DFT results

Compound, Space group, System, Theory, Calculated Eg [eV]
cubic NaYCo4O8, F-43m, "(001)-plane biaxial strain: -3%, cell clamped out of plane", DFT-LDA, 0.8